Calculated properties

B3LYP-D4/C-PCM with no outer waters run on [Ce(C7H5O2)(H2O)7]²⁺ complex in water, capped square antiprismatic, doublet, ligand bound by 2 carboxyl O; ligand, in any protonation state: benzoate finished: length of the shortest bond between Ce and a carboxyl O of the ligand = 2.534 Å, d_max(Ce–O_carboxyl) = 2.564 Å, shortest cerium–water bond length = 2.592 Å, maximum Ce–O distance to coordinated water = 2.626 Å